{"formula": "cubic SnSrBa", "sg": "F4̄3m, #216", "xc": "AM05", "formation energy [eV/atom]": -0.5}
{"formula": "monoclinic In₂AlB₂As₅", "sg": "Cm, #8", "xc": "HSE06", "formation energy [eV/atom]": -0.1}
{"formula": "rhombohedral SnCd₄S₄Te", "sg": "R3m, #160", "xc": "r2SCAN", "formation energy [eV/atom]": -0.6}
{"formula": "Hf2SnSSe5", "sg": "P3m1", "xc": "HSE06+D3(BJ)", "formation energy [eV/atom]": -1.2}
{"formula": "In3NP2", "sg": "C222", "xc": "r2SCAN", "formation energy [eV/atom]": -0.2}
{"formula": "PdAg3", "sg": "Pm-3m", "xc": "rMS-RPBEl", "formation energy [eV/atom]": 0.0}
{"formula": "tetragonal Ir₂YCa", "sg": "P4/mmm, #123", "xc": "HSE06", "formation energy [eV/atom]": -0.5}
{"formula": "tetragonal SnInPt₂", "sg": "P4/mmm, #123", "xc": "LDA", "formation energy [eV/atom]": -0.3}